Computed values

crystal; symmetry; method; remark; energy of formation [eV per atom]
cubic Tl3TaS4; I-43m; PBEsol; -; -0.6
tetragonal Ba4MgTe5; I4/mmm; PET-OMat-S (machine-learned potential); -; -1.5
cubic Ti6PtAg; Pm-3; mBEEF; -; -0.4
BaHBrCl; Pm; r2SCAN; -; -2.1
orthorhombic CdMg2Se2Te; Cmc21; PET-OMAD-S+D3(BJ) (machine-learned potential); -; -0.8
cubic CaYCu4; F-43m; rSCAN; -; -0.1
tetragonal NiCu2; I4/mmm; PET-OMat-S (machine-learned potential); -; 0.0
monoclinic K2AcLaTe4; P2/m; AM05; doubtful: it includes the strain energy of another functional's geometry; -1.4